crystal	symmetry	method	electronic permittivity by r2SCAN
Mg3TeSe2	Cc, monoclinic	r²SCAN	4.54
wurtzite MgTe	P6_3mc, hexagonal	r²SCAN	4.96
BiYCaSrO6	P-1, triclinic	r²SCAN	4.17
Bi3SbO7	Cmcm, orthorhombic	r²SCAN	5.82